First-principles data

* transition state of the gas-phase ligand exchange Ru(C2H5)Cp(CO)2 + SiH(CH3)3 → RuHCp(CO)2 + Si(CH2CH3)(CH3)3, reaction path with spin multiplicity 1: ωB97X-D3(BJ) modulus of the imaginary frequency ω‡ 106 cm^-1, d(Ru–Si) of the additional bond between the reactants 2.59 angstrom, Mayer bond order of the additional Ru–Si bond between the two reactants 0.39, total Hirshfeld charge of the reactant 1 fragment -0.05 e
* Al-site-doped AlSb (F-43m) with 5.4×10²⁰ C atoms per cm³ (3.12% of that sublattice), ordered doping with neutral centers, lattice parameters constrained to undoped r2SCAN+rVV10 values, excluding spin-orbit coupling: HSE06 on r2SCAN geometries (remark: not checked against measurements; a negative gap means that bands overlap) computed bandgap from the top of the filled bands to the bottom of the empty bands in the doped cell, on the sampled k-mesh -0.020 eV
* amorphous In-Zn-O with In:Zn = 1:1, O atom (of a hydroxyl; neighbours In at 2.11 Å (which has 5 O), In at 2.28 Å (5 O), In at 2.36 Å (5 O); H at 1.009 Å; 1.01 Å from the defect) at an O vacancy holding two H (charge +2; as one H on metal and a hydroxyl; the missing O was bonded to 3 In; nearest metals In at 1.9 Å, In at 2.3 Å, In at 2.7 Å, Zn at 3.3 Å and Zn at 3.4 Å): r²SCAN (remark: not checked against measurements; a learned potential made the glass; includes a lasting rearrangement of the glass; without the cell's charged background, about 0.2 eV higher per unit of positive charge; with the core hole its sign may differ) O 1s binding energy shift without final-state effects, relative to the O average in the defect-free film 1.09 eV, O 1s binding energy shift in the initial-state approximation, relative to the same atom without the defect 1.11 eV
* ZnMgSe₂ (P-4m2), boron interstitial (Bᵢ), atomically ordered alloy: HSE06 (remark: a lower state may be missing; this method missed its lab check) upper limit of the stable charge-state range 3 e, lowest stable charge state -1 e
* amorphous Ga-Zn-O with Ga:Zn = 1:5, O atom (bonded to 1 Ga and 3 Zn; 2.86 Å from the defect) at an O vacancy holding one H (charge +1; as H on metal; the missing O was bonded to 1 Ga and 2 Zn; nearest metals Zn at 1.7 Å, Zn at 1.9 Å, Ga at 2.4 Å, Zn at 2.8 Å and Zn at 2.8 Å): LAK on r2SCAN geometries (remark: such values missed their lab check; a learned potential made the glass) oxygen-17 quadrupolar coupling C_Q -3.11 MHz
* the reaction Pt(cyclo[C(CH2)CHCHCHCH])(CH3)3* → Pt(CH3)3* + cyclo[C(CH2)CHCHCHCH]* on Pt(111): RPBE//rev-vdW-DF2 (remark: this method puts whole depositions too far uphill; an adsorbate's ring lies on the surface, and has nearly left its metal) ΔE_rxn (species adsorbed separately) -1.54 eV
* supported 3-atom Co cluster on adsorbate-free C54-TiSi₂(001), lowest energy found, reactions with the surface allowed: r2SCAN+rVV10 (remark: may include a change of the surface itself; it reacts with the surface, and a lower structure may well be missing; the thin slab distorts; the surface is metastable, as it has a lower form) shortest intracluster Co–Co distance 2.32 angstrom, d_min(Si_surf) 2.13 angstrom, total Bader charge of the cluster -2.68 e, sum of the Hirshfeld spin moments of the cluster atoms 2.0 μB, cluster/support interaction energy with the isolated cluster kept at its adsorbed geometry (positive for attraction) 12.83 eV
* HfO₂ (hafnium oxide), lattice Hf atom given an initial recoil energy, monoclinic baddeleyite, a < b < c, β = 99°, bonded to 7 O, 192-atom supercell at 0 K, recoil along [-0.66 0.46 -1], 10° from pointing at a bonded neighbour, impact parameter 0.4 Å to the O atom 2.2 Å ahead, single trajectory at 61.6 eV recoil energy: r2SCAN molecular dynamics potential energy increase ΔU with respect to the ideal lattice after 8.2 fs 6.19 eV, potential energy increase ΔU with respect to the ideal lattice after 12.43 fs 11.41 eV, potential energy increase ΔU with respect to the ideal lattice after 18.92 fs 15.42 eV, potential energy increase ΔU with respect to the ideal lattice after 28.21 fs 26.51 eV, potential energy increase ΔU with respect to the ideal lattice after 42.82 fs 29.57 eV, potential energy increase ΔU with respect to the ideal lattice after 61.91 fs 30.71 eV
* α-quartz silica, zirconium-vacancy pair (Zr_Si–v_O), spin state with total moment 1 μB for defect charge +1 and 0 μB for defect charge 0: r²SCAN (remark: one charge is never the lowest (negative U); such energies were too low in their lab check) vertical transition energy for radiative electron capture, initial charge state +1 3.13 eV, vertical photoionisation energy for electron release from charge state 0 5.99 eV, vertical emission energy for recombination of a valence band hole with the defect in charge state 0 0.62 eV, vertical photoionisation energy for hole release from charge state +1 3.48 eV
* CoSi (cobalt monosilicide) (P2₁3), B20 structure, relaxed tension in the [110] direction: r²SCAN ν_min of the Γ optical modes at 12.5% tensile strain, imaginary as negative 3.36 THz
* bcc Mo Σ11 (332)[1-10] symmetric tilt grain boundary containing Bi, lowest-energy site, one solute atom per 0.93 nm²: r²SCAN minimum Bi-Mo distance from the solute 2.78 angstrom, QTAIM charge of the Bi solute -0.27 e, Voronoi volume of the Bi solute 19.2 Å3
* diamond cubic Si (Fd-3m), Se on Si's site next to a vacancy of Si, in its lowest form at each charge: r²SCAN lowest principal value of the force dipole tensor at defect charge q = +1, Fermi level at the top of the valence band (positive when it dilates the crystal) -18.3 eV, intermediate principal value of the force dipole tensor (elastic dipole, positive for dilation of the crystal) in the +1 charge state, E_F at the valence band top -3.1 eV, largest eigenvalue of the defect force-dipole tensor at charge +1, with the Fermi level at the valence band edge (positive when the defect expands the lattice) 3.5 eV